Computed values

Q: What does DFT-PBEsol give for ordered YSn₀.₇₅Si₁.₂₅ (C2, #5)?
A: The V/N is 22.3 A^3/atom.

Q: What does MACE-MPA-0+D3(BJ) (machine-learned potential) give for SnNBr (R3̄m, #166) (remark: doubtful: the cell is unstable against strain in DFT)?
A: The C11 is 92.32 GPa, the C12 is 82.92 GPa, the C13 is 6.42 GPa, the C33 is 32.83 GPa and the C44 is 11.83 GPa.